DFT results

* wurtzite AlN (space group P63mc), Ru on Al's site, charge -2, spin 3/2, about C3v symmetry, nucleus: Ru with 4 N at 2.16 to 2.21 Å, part of the defect and with the most spin: HSE (remark: not checked against measurements) ¹⁰¹Ru quadrupole coupling constant CQ 10.2 MHz, asymmetry of the EFG tensor 0.00
* α-Al2O3 (space group R-3c), Ru on Al's site, charge +2, spin 3/2, about C3 symmetry, nucleus: Ru with 6 O at 1.89 to 1.96 Å, part of the defect and with the most spin: PBEsol on HSE06 geometries (remark: not checked against measurements) ¹⁰¹Ru quadrupole coupling constant CQ 5.69 MHz
* m-ZrO2, Ru_Zr defect, charge -1, spin 1/2, about C1 symmetry, nucleus: Ru with 6 O at 1.99 to 2.23 Å, part of the defect and with the most spin: HSE (remark: not checked against measurements; the sign means little, as η is near 1) ¹⁰¹Ru quadrupole coupling constant CQ 140 MHz, asymmetry of the EFG tensor 0.95